Calculations on a Zn atom (bonded to 4 O; to 5 O without the defect; 2.30 Å from the defect) at an O vacancy holding one H (charge +1; as H on metal; the missing O was bonded to 1 Ga and 2 Zn; nearest metals Zn at 2.0 Å, Ga at 2.1 Å, Zn at 2.3 Å, Ga at 2.9 Å and Ga at 3.2 Å) in Ga-Zn-O in the amorphous phase (Ga:Zn at. ratio 1:1) with LAK on r2SCAN geometries (remark: such values missed their lab check; a learned potential made the glass) yield a C_Q (e²qQ/h) of ⁶⁷Zn of 15.1 MHz.
With r2SCAN, we obtain for a Zn atom (bonded to 4 O; 3.38 Å from the defect) at an O vacancy holding two H (charge +2; as one H on metal and a hydroxyl; the missing O was bonded to 1 Ga and 3 Zn; nearest metals Ga at 1.7 Å, Zn at 2.1 Å, Zn at 2.3 Å, Zn at 2.9 Å and Ga at 3.4 Å) in Ga-Zn-O in the amorphous phase (Ga:Zn at. ratio 1:2) (remark: such values missed their lab check; a learned potential made the glass) a C_Q (e²qQ/h) of ⁶⁷Zn of 20.8 MHz and an electric-field-gradient (EFG) asymmetry η of 0.68.
With r2SCAN, we obtain for a Zn atom (bonded to 4 O; 2.82 Å from the defect) at interstitial H (charge -1; as a hydroxyl; nearest metals Ga at 2.4 Å, Zn at 2.5 Å, In at 2.6 Å, Zn at 2.8 Å and Zn at 2.8 Å) in a-InGaZnO (In:Ga:Zn = 1:3:2) (remark: such values missed their lab check; a learned potential made the glass; metals trap two of the electrons, and in HSE06 such forms are almost never as stable as charge +1) a C_Q (e²qQ/h) of ⁶⁷Zn of 36.5 MHz and an electric-field-gradient (EFG) asymmetry η of 0.10.
With HSE06 on r2SCAN geometries, we obtain for a Zn atom (bonded to 5 O; 3.33 Å from the defect) at an O vacancy (charge 0; the missing O was bonded to 1 In, 1 Ga and 2 Zn; nearest metals Zn at 1.6 Å, Zn at 1.6 Å, In at 2.0 Å, Ga at 2.3 Å and Zn at 3.3 Å) in a-InGaZnO (In:Ga:Zn = 2:1:3) (remark: such values missed their lab check; a learned potential made the glass) a C_Q (e²qQ/h) of ⁶⁷Zn of 15.8 MHz.
With HSE06 on r2SCAN geometries, we obtain for a Zn atom (bonded to 4 O; to 5 O without the defect; 2.47 Å from the defect) at an O vacancy holding two H (charge +2; as one H on metal and a hydroxyl; the missing O was bonded to 4 In; nearest metals In at 2.1 Å, In at 2.3 Å, In at 2.3 Å, In at 2.6 Å and Ga at 3.5 Å) in amorphous In-Ga-Zn oxide (In:Ga:Zn = 3:1:2) (remark: such values missed their lab check; a learned potential made the glass) a C_Q (e²qQ/h) of ⁶⁷Zn of -22.7 MHz.
Calculations on a Zn atom (bonded to 3 O; to 4 O without the defect; 1.51 Å from the defect) at an O vacancy (charge 0; the missing O was bonded to 4 Zn; nearest metals Zn at 1.5 Å, Zn at 1.5 Å, Zn at 1.9 Å, Zn at 2.4 Å and Zn at 3.4 Å) in Ga-Zn-O in the amorphous phase (Ga:Zn at. ratio 1:5) with HSE06 on r2SCAN geometries (remark: such values missed their lab check; a learned potential made the glass) yield a C_Q (e²qQ/h) of ⁶⁷Zn of 12.4 MHz.
With r2SCAN, we obtain for a Zn atom (bonded to 5 O; to 4 O without the defect; 2.70 Å from the defect) at interstitial H (charge -1; as a hydroxyl; nearest metals Zn at 2.4 Å, In at 2.5 Å, Zn at 2.7 Å, In at 2.8 Å and In at 3.0 Å) in amorphous In-Ga-Zn oxide (In:Ga:Zn = 4:1:1) (remark: such values missed their lab check; a learned potential made the glass; it may ionize in a larger cell; metals trap two of the electrons, and in HSE06 such forms are almost never as stable as charge +1) a C_Q (e²qQ/h) of ⁶⁷Zn of 8.6 MHz and an electric-field-gradient (EFG) asymmetry η of 0.57.
With LAK on r2SCAN geometries, we obtain for a Zn atom (bonded to 4 O; 2.40 Å from the defect) at interstitial H (charge -1; as H on metal; nearest metals Zn at 1.6 Å, Zn at 1.7 Å, Zn at 2.4 Å, Zn at 2.5 Å and In at 3.1 Å) in In-Zn-O in the amorphous phase (In:Zn at. ratio 1:5) (remark: such values missed their lab check; a learned potential made the glass; usually not the lowest form at this charge) a C_Q (e²qQ/h) of ⁶⁷Zn of -26.7 MHz.
Calculations on a Zn atom (bonded to 5 O; 3.84 Å from the defect) at an O vacancy (charge 0; the missing O was bonded to 2 In and 2 Zn; nearest metals Zn at 1.7 Å, In at 2.1 Å, In at 2.1 Å, Zn at 2.7 Å and Zn at 3.3 Å) in In-Zn-O in the amorphous phase (In:Zn at. ratio 1:2) with HSE06 on r2SCAN geometries (remark: such values missed their lab check; a learned potential made the glass; it may ionize in a larger cell) yield a C_Q (e²qQ/h) of ⁶⁷Zn of 25.4 MHz.
Calculations on a Zn atom (bonded to 4 O; 3.26 Å from the defect) at an O vacancy holding one H (charge +1; as H on metal; the missing O was bonded to 2 In and 1 Ga; nearest metals Ga at 1.9 Å, In at 1.9 Å, In at 2.5 Å, Ga at 2.9 Å and Zn at 3.0 Å) in a-InGaZnO (In:Ga:Zn = 2:3:1) with HSE06 on r2SCAN geometries (remark: such values missed their lab check; a learned potential made the glass; the sign means little, as η is near 1) yield a C_Q (e²qQ/h) of ⁶⁷Zn of 5.6 MHz.
Calculations on a Zn atom (bonded to 4 O; 2.94 Å from the defect) at an O vacancy (charge +2; the missing O was bonded to 4 Zn; nearest metals Zn at 1.9 Å, Zn at 2.1 Å, Zn at 2.4 Å, Zn at 2.9 Å and Zn at 2.9 Å) in amorphous In-Zn oxide (In:Zn = 1:3) with r2SCAN (remark: such values missed their lab check; a learned potential made the glass; the sign means little, as η is near 1) yield a C_Q (e²qQ/h) of ⁶⁷Zn of 19.6 MHz and an electric-field-gradient (EFG) asymmetry η of 0.93.
Calculations on a Zn atom (bonded to 4 O; 2.31 Å from the defect) at interstitial H (charge +1; as a hydroxyl; nearest metals Zn at 2.3 Å, In at 2.4 Å, Ga at 2.6 Å, In at 2.6 Å and Ga at 2.8 Å) in a-InGaZnO (In:Ga:Zn = 1:2:1) with LAK on r2SCAN geometries (remark: such values missed their lab check; a learned potential made the glass) yield a C_Q (e²qQ/h) of ⁶⁷Zn of 27.4 MHz.
Calculations on a Zn atom (bonded to 4 O; 3.18 Å from the defect) at an O vacancy holding one H (charge -1; as H on metal; the missing O was bonded to 1 Ga and 2 Zn; nearest metals Zn at 1.4 Å, Ga at 1.8 Å, Zn at 2.0 Å, Zn at 3.4 Å and In at 3.6 Å) in a-InGaZnO (In:Ga:Zn = 1:1:4) with HSE06 on r2SCAN geometries (remark: such values missed their lab check; a learned potential made the glass; it may ionize in a larger cell; metals trap two of the electrons, and in HSE06 such forms are almost never as stable as charge +1) yield a C_Q (e²qQ/h) of ⁶⁷Zn of -13.1 MHz.
With HSE06 on r2SCAN geometries, we obtain for a Zn atom (bonded to 4 O; 3.57 Å from the defect) at an O vacancy holding one H (charge -1; as H on metal; the missing O was bonded to 1 In, 1 Ga and 2 Zn; nearest metals In at 1.6 Å, Ga at 1.6 Å, Zn at 2.5 Å, Ga at 2.9 Å and Zn at 2.9 Å) in amorphous In-Ga-Zn oxide (In:Ga:Zn = 1:1:2) (remark: such values missed their lab check; a learned potential made the glass; metals trap two of the electrons, and in HSE06 such forms are almost never as stable as charge +1) a C_Q (e²qQ/h) of ⁶⁷Zn of -18.5 MHz.
Calculations on a Zn atom (bonded to 3 O; to 4 O without the defect; 3.52 Å from the defect) at an O vacancy (charge +2; the missing O was bonded to 2 In and 1 Ga; nearest metals Ga at 1.8 Å, In at 2.0 Å, In at 2.5 Å, In at 3.4 Å and Zn at 3.5 Å) in a-InGaZnO (In:Ga:Zn = 3:1:1) with LAK on r2SCAN geometries (remark: such values missed their lab check; a learned potential made the glass; includes a lasting rearrangement of the glass) yield a C_Q (e²qQ/h) of ⁶⁷Zn of 48.1 MHz.
With HSE06 on r2SCAN geometries, we obtain for a Zn atom (bonded to 4 O; 3.86 Å from the defect) at an O vacancy (charge +2; the missing O was bonded to 2 Ga and 1 Zn; nearest metals Zn at 2.0 Å, Ga at 2.3 Å, Ga at 2.6 Å, In at 3.0 Å and Ga at 3.7 Å) in amorphous In-Ga-Zn oxide (In:Ga:Zn = 1:4:1) (remark: such values missed their lab check; a learned potential made the glass; includes a lasting rearrangement of the glass) a C_Q (e²qQ/h) of ⁶⁷Zn of -15.5 MHz.
Calculations on a Zn atom (bonded to 4 O; 3.48 Å from the defect) at an O vacancy holding one H (charge -1; as H on metal; the missing O was bonded to 3 In; nearest metals In at 1.9 Å, In at 2.0 Å, In at 3.4 Å, In at 3.5 Å and Zn at 3.5 Å) in In-Zn-O in the amorphous phase (In:Zn at. ratio 5:1) with HSE06 on r2SCAN geometries (remark: such values missed their lab check; a learned potential made the glass; it may ionize in a larger cell; metals trap two of the electrons, and in HSE06 such forms are almost never as stable as charge +1) yield a C_Q (e²qQ/h) of ⁶⁷Zn of 25.2 MHz.
With LAK on r2SCAN geometries, we obtain for a Zn atom (bonded to 4 O; 3.57 Å from the defect) at an O vacancy (charge 0; the missing O was bonded to 3 Ga; nearest metals Ga at 1.4 Å, Ga at 1.6 Å, Ga at 2.0 Å, Zn at 3.4 Å and Ga at 3.5 Å) in Ga-Zn-O in the amorphous phase (Ga:Zn at. ratio 2:1) (remark: such values missed their lab check; a learned potential made the glass) a C_Q (e²qQ/h) of ⁶⁷Zn of -26.2 MHz.
Calculations on a Zn atom (bonded to 5 O; 3.69 Å from the defect) at interstitial H (charge -1; as a hydroxyl; nearest metals In at 2.4 Å, Zn at 2.4 Å, In at 2.5 Å, Ga at 2.6 Å and In at 3.1 Å) in a-InGaZnO (In:Ga:Zn = 3:2:1) with HSE06 on r2SCAN geometries (remark: such values missed their lab check; a learned potential made the glass; metals trap two of the electrons, and in HSE06 such forms are almost never as stable as charge +1) yield a C_Q (e²qQ/h) of ⁶⁷Zn of 24.8 MHz.
Calculations on a Zn atom (bonded to 4 O; 2.47 Å from the defect) at interstitial H (charge -1; as a hydroxyl; nearest metals Zn at 2.5 Å, In at 2.6 Å, In at 2.6 Å, Zn at 2.7 Å and In at 2.9 Å) in amorphous In-Zn oxide (In:Zn = 2:1) with LAK on r2SCAN geometries (remark: such values missed their lab check; a learned potential made the glass; it may ionize in a larger cell; metals trap two of the electrons, and in HSE06 such forms are almost never as stable as charge +1; includes a lasting rearrangement of the glass) yield a C_Q (e²qQ/h) of ⁶⁷Zn of 19.3 MHz.
Calculations on a Zn atom (bonded to 3 O and 1 H; to 4 O without the defect; 1.64 Å from the defect) at an O vacancy holding one H (charge -1; as H on metal; the missing O was bonded to 1 Ga and 2 Zn; nearest metals Zn at 1.6 Å, Ga at 1.6 Å, Zn at 2.6 Å, Zn at 2.7 Å and Zn at 3.4 Å) in a-InGaZnO (In:Ga:Zn = 2:1:1) with HSE06 on r2SCAN geometries (remark: such values missed their lab check; a learned potential made the glass; it may ionize in a larger cell; metals trap two of the electrons, and in HSE06 such forms are almost never as stable as charge +1) yield a C_Q (e²qQ/h) of ⁶⁷Zn of 15.3 MHz.
With LAK on r2SCAN geometries, we obtain for a Zn atom (bonded to 5 O; 3.87 Å from the defect) at an O vacancy holding one H (charge +1; as H on metal; the missing O was bonded to 2 In and 2 Zn; nearest metals Zn at 1.8 Å, In at 2.2 Å, In at 2.2 Å, Zn at 2.9 Å and Zn at 3.5 Å) in a-InGaZnO (In:Ga:Zn = 5:1:3) (remark: such values missed their lab check; a learned potential made the glass) a C_Q (e²qQ/h) of ⁶⁷Zn of 17.9 MHz.